Relaxed structures from a DFT study of the etch step CCl4(g) → CCl3 (on 1 Sr) + Cl (on 2 Sr), where the CCl3 is held only through its Cl, with no bond from its C to the surface (CCl4 breaking its C-Cl bond) on bare tetragonal SrTiO3(001), SrO-ended

They can include metastable forms and reference structures, such as a clean host or a free molecule. Learned potentials proposed many of the starting structures, and made any amorphous part.

A slab (CCl4O56Sr24Ti16), relaxed in r2SCAN+rVV10 with the first 40 atoms held:
101
Lattice="11.0046 0 0 0 11.0046 0 0 0 25" pbc="T T F"
O 5.495 0.001 6
O 10.998 0.001 6
O 2.754 2.752 6
O 8.257 2.752 6
O 5.495 5.503 6
O 10.998 5.503 6
O 2.754 8.255 6
O 8.257 8.255 6
Sr 2.751 0.003 6.193
Sr 8.253 0.003 6.193
Sr 5.499 2.754 6.193
Sr 11.001 2.754 6.193
Sr 2.751 5.505 6.193
Sr 8.253 5.505 6.193
Sr 5.499 8.256 6.193
Sr 11.001 8.256 6.193
Ti 5.501 0.002 7.918
Ti 11.003 0.002 7.918
Ti 2.749 2.753 7.918
Ti 8.252 2.753 7.918
Ti 5.501 5.505 7.918
Ti 11.003 5.505 7.918
Ti 2.749 8.256 7.918
Ti 8.252 8.256 7.918
O 4.061 1.313 7.957
O 9.564 1.313 7.957
O 1.31 1.441 7.95
O 6.812 1.441 7.95
O 4.188 4.064 7.957
O 9.69 4.064 7.957
O 1.437 4.192 7.951
O 6.939 4.192 7.951
O 4.061 6.816 7.957
O 9.564 6.816 7.957
O 1.31 6.943 7.95
O 6.812 6.943 7.95
O 4.188 9.567 7.957
O 9.69 9.567 7.957
O 1.437 9.694 7.951
O 6.939 9.694 7.951
Sr 2.756 0.001 9.936
Sr 8.245 0.043 9.928
Sr 5.492 2.736 9.924
Sr 0.01 2.759 9.92
O 2.737 2.756 9.904
O 8.22 2.78 9.9
Sr 2.732 5.492 9.924
O 5.575 5.523 9.922
Sr 8.261 5.464 9.915
O 10.998 5.502 9.909
Sr 0.055 8.253 9.937
O 2.726 8.286 9.91
Sr 5.465 8.275 9.917
O 10.988 10.945 9.925
O 5.508 10.981 9.916
O 8.238 8.258 9.954
O 4.223 1.48 11.844
O 9.687 1.474 11.78
O 1.472 6.77 11.848
O 4.246 6.969 11.788
Ti 8.28 8.277 11.832
O 1.47 1.27 11.867
O 6.949 1.308 11.866
Ti 2.731 2.717 11.926
Ti 8.246 2.751 11.886
O 1.282 4.031 11.883
O 6.791 4.052 11.896
O 4.033 4.219 11.853
O 9.539 4.219 11.866
Ti 5.456 5.475 11.93
Ti 11.002 5.518 11.924
O 9.729 6.99 11.888
Ti 2.754 8.237 11.933
O 6.796 9.543 11.93
O 4.02 9.727 11.919
Ti 11.003 0.007 11.954
O 6.987 6.808 11.955
O 1.266 9.525 12.008
O 9.505 9.698 12.016
Ti 5.474 10.998 11.951
Sr 8.238 0.135 13.678
Sr 5.474 2.726 13.655
Sr 10.974 2.756 13.657
Sr 8.256 5.419 13.669
Sr 2.73 5.474 13.674
Sr 5.449 8.221 13.675
O 5.494 0.061 13.838
O 10.885 0.211 13.776
O 2.772 2.744 13.82
O 8.276 2.739 13.822
O 0.002 5.508 13.831
O 5.455 5.502 13.822
O 2.849 8.065 13.774
Sr 0.116 8.224 13.832
Sr 2.672 10.963 13.841
O 8.054 7.963 13.877
Cl 8.414 9.118 16.136
Cl 1.333 9.621 16.144
Cl 8.967 0.874 16.848
C 8.874 10.246 17.361
Cl 9.871 9.739 18.616

A slab (CCl4O56Sr24Ti16), relaxed in r2SCAN+rVV10 with the first 40 atoms held:
101
Lattice="11.0046 0 0 0 11.0046 0 0 0 25" pbc="T T F"
O 5.495 0.001 6
O 10.998 0.001 6
O 2.754 2.752 6
O 8.257 2.752 6
O 5.495 5.503 6
O 10.998 5.503 6
O 2.754 8.255 6
O 8.257 8.255 6
Sr 2.751 0.003 6.193
Sr 8.253 0.003 6.193
Sr 5.499 2.754 6.193
Sr 11.001 2.754 6.193
Sr 2.751 5.505 6.193
Sr 8.253 5.505 6.193
Sr 5.499 8.256 6.193
Sr 11.001 8.256 6.193
Ti 5.501 0.002 7.918
Ti 11.003 0.002 7.918
Ti 2.749 2.753 7.918
Ti 8.252 2.753 7.918
Ti 5.501 5.505 7.918
Ti 11.003 5.505 7.918
Ti 2.749 8.256 7.918
Ti 8.252 8.256 7.918
O 4.061 1.313 7.957
O 9.564 1.313 7.957
O 1.31 1.441 7.95
O 6.812 1.441 7.95
O 4.188 4.064 7.957
O 9.69 4.064 7.957
O 1.437 4.192 7.951
O 6.939 4.192 7.951
O 4.061 6.816 7.957
O 9.564 6.816 7.957
O 1.31 6.943 7.95
O 6.812 6.943 7.95
O 4.188 9.567 7.957
O 9.69 9.567 7.957
O 1.437 9.694 7.951
O 6.939 9.694 7.951
Sr 2.75 0.02 9.922
Sr 8.253 0.002 9.921
O 2.74 2.757 9.915
Sr 5.503 2.752 9.917
O 8.239 2.759 9.907
Sr 11.003 2.754 9.92
O 0.012 5.507 9.915
Sr 2.745 5.491 9.921
O 5.51 5.498 9.908
Sr 8.251 5.5 9.917
O 2.726 8.275 9.945
Sr 5.515 8.258 9.919
O 8.242 8.259 9.914
Sr 10.986 8.258 9.925
O 0.029 10.978 9.919
O 5.498 10.995 9.916
O 9.683 1.44 11.834
O 4.188 6.938 11.843
Ti 5.499 0.002 11.922
Ti 10.997 0.007 11.934
O 1.435 1.318 11.88
O 6.936 1.317 11.871
O 4.185 1.441 11.867
Ti 2.746 2.76 11.915
Ti 8.251 2.75 11.904
O 1.313 4.071 11.889
O 6.817 4.068 11.875
O 4.063 4.19 11.872
O 9.568 4.186 11.867
Ti 5.497 5.505 11.908
Ti 10.999 5.504 11.922
O 1.431 6.827 11.899
O 6.933 6.821 11.877
O 9.678 6.934 11.864
Ti 2.746 8.255 11.886
Ti 8.243 8.254 11.914
O 6.815 9.571 11.888
O 4.058 9.69 11.906
O 9.571 9.683 11.873
O 1.328 9.563 11.995
Sr 5.506 2.755 13.64
Sr 8.246 5.493 13.639
Sr 8.255 0.01 13.653
Sr 2.768 0.073 13.662
Sr 10.983 2.745 13.652
Sr 2.759 5.506 13.656
Sr 5.492 8.238 13.652
Sr 10.929 8.238 13.669
O 5.5 0.029 13.831
O 10.925 0.074 13.816
O 2.762 2.742 13.831
O 8.261 2.747 13.821
O 5.5 5.501 13.821
O 10.974 5.507 13.83
O 8.267 8.247 13.831
O 2.888 8.108 13.881
Cl 2.003 9.035 15.813
Cl 1.484 0.695 16.939
Cl 10.398 9.658 17.026
C 1.142 9.963 17.166
Cl 1.714 9.445 18.755

A slab (CCl4O56Sr24Ti16), relaxed in r2SCAN+rVV10 with the first 40 atoms held:
101
Lattice="11.0046 0 0 0 11.0046 0 0 0 25" pbc="T T F"
O 5.495 0.001 6
O 10.998 0.001 6
O 2.754 2.752 6
O 8.257 2.752 6
O 5.495 5.503 6
O 10.998 5.503 6
O 2.754 8.255 6
O 8.257 8.255 6
Sr 2.751 0.003 6.193
Sr 8.253 0.003 6.193
Sr 5.499 2.754 6.193
Sr 11.001 2.754 6.193
Sr 2.751 5.505 6.193
Sr 8.253 5.505 6.193
Sr 5.499 8.256 6.193
Sr 11.001 8.256 6.193
Ti 5.501 0.002 7.918
Ti 11.003 0.002 7.918
Ti 2.749 2.753 7.918
Ti 8.252 2.753 7.918
Ti 5.501 5.505 7.918
Ti 11.003 5.505 7.918
Ti 2.749 8.256 7.918
Ti 8.252 8.256 7.918
O 4.061 1.313 7.957
O 9.564 1.313 7.957
O 1.31 1.441 7.95
O 6.812 1.441 7.95
O 4.188 4.064 7.957
O 9.69 4.064 7.957
O 1.437 4.192 7.951
O 6.939 4.192 7.951
O 4.061 6.816 7.957
O 9.564 6.816 7.957
O 1.31 6.943 7.95
O 6.812 6.943 7.95
O 4.188 9.567 7.957
O 9.69 9.567 7.957
O 1.437 9.694 7.951
O 6.939 9.694 7.951
Sr 2.751 0.002 9.919
Sr 8.255 0.02 9.925
Sr -0.001 2.752 9.92
O 2.752 2.76 9.907
Sr 5.498 2.753 9.917
O 8.252 2.757 9.914
Sr 2.75 5.502 9.917
O 5.498 5.5 9.909
Sr 8.254 5.489 9.918
O 10.996 5.51 9.916
Sr 0.017 8.255 9.922
O 2.75 8.258 9.915
Sr 5.488 8.259 9.921
O 8.266 8.272 9.945
O 5.507 10.996 9.915
O 10.978 10.981 9.918
O 1.441 1.317 11.839
O 6.938 6.813 11.85
Ti 0.005 0.008 11.932
Ti 5.501 0.006 11.921
O 6.934 1.322 11.868
O 4.186 1.44 11.868
O 9.684 1.437 11.875
Ti 2.748 2.753 11.905
Ti 8.252 2.762 11.915
O 1.309 4.064 11.872
O 6.813 4.067 11.876
O 4.061 4.191 11.871
O 9.563 4.193 11.883
Ti 0.001 5.505 11.923
Ti 5.502 5.507 11.909
O 1.441 6.815 11.873
O 4.189 6.944 11.875
O 9.689 6.95 11.904
Ti 2.757 8.259 11.915
Ti 8.253 8.258 11.885
O 1.311 9.565 11.876
O 6.82 9.569 11.898
O 4.064 9.694 11.884
O 9.556 9.68 11.985
Sr 5.491 2.761 13.641
Sr 2.753 5.499 13.641
Sr 2.743 0.017 13.653
Sr 8.235 0.072 13.666
Sr 0.009 2.748 13.656
Sr 8.24 5.512 13.653
Sr 0.063 8.24 13.661
Sr 5.505 8.247 13.656
O 5.502 0.025 13.83
O 0.068 0.071 13.815
O 2.744 2.746 13.822
O 8.244 2.742 13.831
O 0.019 5.502 13.831
O 5.495 5.499 13.822
O 2.741 8.248 13.832
O 8.115 8.121 13.882
Cl 9.03 9.019 15.819
Cl 9.636 0.644 16.996
Cl 0.678 9.563 16.963
C 9.944 9.902 17.167
Cl 9.412 9.355 18.759

A slab (CCl4O56Sr24Ti16), relaxed in r2SCAN+rVV10 with the first 40 atoms held:
101
Lattice="11.0046 0 0 0 11.0046 0 0 0 25" pbc="T T F"
O 5.495 0.001 6
O 10.998 0.001 6
O 2.754 2.752 6
O 8.257 2.752 6
O 5.495 5.503 6
O 10.998 5.503 6
O 2.754 8.255 6
O 8.257 8.255 6
Sr 2.751 0.003 6.193
Sr 8.253 0.003 6.193
Sr 5.499 2.754 6.193
Sr 11.001 2.754 6.193
Sr 2.751 5.505 6.193
Sr 8.253 5.505 6.193
Sr 5.499 8.256 6.193
Sr 11.001 8.256 6.193
Ti 5.501 0.002 7.918
Ti 11.003 0.002 7.918
Ti 2.749 2.753 7.918
Ti 8.252 2.753 7.918
Ti 5.501 5.505 7.918
Ti 11.003 5.505 7.918
Ti 2.749 8.256 7.918
Ti 8.252 8.256 7.918
O 4.061 1.313 7.957
O 9.564 1.313 7.957
O 1.31 1.441 7.95
O 6.812 1.441 7.95
O 4.188 4.064 7.957
O 9.69 4.064 7.957
O 1.437 4.192 7.951
O 6.939 4.192 7.951
O 4.061 6.816 7.957
O 9.564 6.816 7.957
O 1.31 6.943 7.95
O 6.812 6.943 7.95
O 4.188 9.567 7.957
O 9.69 9.567 7.957
O 1.437 9.694 7.951
O 6.939 9.694 7.951
Sr 8.26 0.012 9.946
Sr 2.767 0.067 9.917
O 2.758 2.764 9.902
Sr 5.512 2.75 9.924
O 8.24 2.755 9.896
Sr 10.998 2.755 9.929
Sr 2.742 5.439 9.924
O 0.034 5.527 9.914
O 5.448 5.528 9.913
Sr 8.256 5.484 9.927
Sr 5.559 8.253 9.928
O 8.261 8.276 9.903
Sr 10.94 8.26 9.936
O 0.041 10.929 9.933
O 5.471 10.979 9.919
O 2.719 8.287 9.971
O 1.489 1.281 11.828
O 9.719 1.468 11.812
O 6.787 4.037 11.845
O 6.941 6.785 11.807
Ti 2.741 8.262 11.785
O 6.966 1.283 11.877
O 4.217 1.469 11.868
Ti 8.263 2.743 11.911
Ti 2.747 2.756 11.906
O 1.296 4.041 11.867
O 4.035 4.219 11.878
O 9.545 4.213 11.857
Ti 5.513 5.5 11.933
Ti 11 5.518 11.94
O 9.71 6.959 11.86
Ti 8.234 8.252 11.904
O 6.779 9.539 11.87
Ti 0 0.009 11.973
Ti 5.51 0.005 11.952
O 1.493 6.806 11.971
O 4.182 6.998 12.011
O 4.003 9.703 11.987
O 9.548 9.709 11.957
O 1.32 9.5 12.154
Sr 2.742 0.137 13.694
Sr 5.536 2.75 13.659
Sr 10.973 2.776 13.674
Sr 2.754 5.415 13.683
Sr 8.248 5.501 13.698
Sr 5.617 8.26 13.73
O 5.505 0.042 13.831
Sr 8.286 0.01 13.791
O 10.99 0.223 13.807
O 2.748 2.744 13.823
O 8.258 2.752 13.809
O 5.567 5.452 13.822
O 10.985 5.458 13.816
O 8.157 8.137 13.759
Sr 10.766 8.239 13.818
O 3.083 7.966 14.214
Cl 2.257 8.679 15.52
C 9.606 9.265 16.126
Cl 9.587 7.438 16.61
Cl 7.906 9.898 16.602
Cl 10.748 10.041 17.306
